According to GGA-PBEsol, FeRh3Al2 (space group P4/mmm) has a single-crystal elastic constant C13 of 170.9 GPa, a single-crystal elastic constant C33 of 313.5 GPa, a single-crystal elastic constant C44 of 127.5 GPa, a maximum site-projected spin moment of 3.165 Bohr magnetons, a Voigt-Reuss-Hill Poisson ratio ν_VRH of 0.296 and a v_L (polycrystal) of 6.287 km/s.

According to WC, the V_H⁰ defect in K2NaCrH6 (space group Fm-3m) (30-atom cell, from the pure elements) (remark: doubtful: it includes the strain energy of another functional's geometry) has a defect formation enthalpy ΔH_f of 1.11 eV.

At the GGA-PBEsol level, the (100) surface of tetragonal YOCl (space group P4/nmm) (7.7 Å film) shows a surface energy σ of 0.78 J/m2.

According to r²SCAN+rVV10, a (001) slab of Mn6Co5Ni (space group Immm) (6.0 Å film) has a surface energy σ of 2.75 J/m2.

According to HSE, the Sb_Bi defect in LuBiO3 (space group R3c) (25% Sb) has a lattice parameter a of 6.072 Å, a cell parameter along the c axis of 15.56 Å, a mean dopant-site bond length (CN = 6) of 2.534 Å and a change in cell volume per atom of 5.468 %.

According to GGA-PBEsol, pyrochlore In2Ir2O7 has a B_0 of 204 GPa.

According to HSE, a (110) slab of TiRh4Al5 (space group P4/mmm) (6.3 Å film) (remark: doubtful: it includes the strain energy of another functional's geometry) has a surface energy σ of 2.07 J/m2.

At the PBEsol+DMFT level, the In_i⁰ defect in Sc3Ru2In3 (space group P31m) (24-atom cell) shows a largest lasting magnetic moment of any d shell in the paramagnetic regime of 0.099 Bohr magnetons and a largest instantaneous d-shell magnetic moment of 1.460 Bohr magnetons.

At the r²SCAN+D3(BJ)-ATM level, Chevrel-phase NaMo6Se8 shows a N(E) within ~0.4 eV of E_F of 0.471 states/eV per atom.

At the HSE level, the Sb_Nb defect in double perovskite Sr2AlNbO6 (1 in 4) shows a calculated width of the largest electronic gap close to E_F of 4.584 eV and a calculated energy of the lowest unoccupied state relative to the highest occupied state of 4.584 eV.

According to HISS+SOC, a (010) film of Sc6Zn5Sn (about 7 Å thick ({110} on the underlying cubic axes)) has a workfunction of 3.98 eV.

According to r²SCAN, Sr3Ca3HfO8 (space group C2/m) has a B_0 of 101 GPa.

According to r²SCAN, the Cl_Co⁰ defect in a sheet of CoCl3 (32-atom cell) has a calculated width of the largest electronic gap close to E_F of 1.123 eV and a calculated energy of the lowest unoccupied state relative to the highest occupied state of 0.672 eV.

At the optB88-vdW level, the Co_Pt defect in Pt3In2 (space group P6_3/mmc) (1 in 24) shows a N(E) within ~0.4 eV of E_F of 0.312 states/eV per atom, a spin polarization around the Fermi energy of -27.11 %, a total magnetization of the cell of 1.05 Bohr magnetons and a maximum site-projected spin moment of 1.271 Bohr magnetons.

At the r²SCAN level, the (101) surface of MoSi2-type Ti2Pd (space group I4/mmm) (11.8 Å film) shows an avg. NN distance r_NN of 2.677 Å, a z_max − z_min of the slab's atomic positions of 10.56 Å and a shortest interatomic distance of 2.653 Å.

At the DD-r²SCANH level, the Mg_i⁰ defect in ordered Mg0.5Cd0.25Zn0.25S (space group P3m1) (48-atom cell) shows a calculated width of the largest electronic gap close to E_F of 2.645 eV and a calculated energy of the lowest unoccupied state relative to the highest occupied state of 2.645 eV.